orthorhombic SiSe2 in Ibam, Pd substituting for Si, 1 in 16
functional: r²SCAN+D3(BJ)
lattice constant a: 5.948 Å
lattice constant b: 9.557 Å
lattice constant c: 5.892 Å
mean distance from the doped site to its 4 nearest neighbours: 2.425 Å
change in volume per atom: -0.641 %